Calculated properties

With r2SCAN ΔSCF on r2SCAN+rVV10 geometries, we obtain for a surface Ni atom (bonded to 4 Si, and to N of the adsorbate; 0.2 Å above the adsorbate-free surface's top heavy atom; one of 2 alike) beside intact adsorbed Sn(NMe2)4 on clean NiSi(010) (Pnma setting, b the shortest axis) (surface coverage 0.44 nm⁻²) (remark: its lab check passed, but had no case like this; the thin slab distorts; the surface is metastable, as it has a lower form; its calibration, in a metal, may not carry over; at best metastable, as a reacted form is lower) a Ni 2p3/2 core-level binding energy (CLBE, Fermi-level reference, aligned to one measured peak) of 853.01 eV.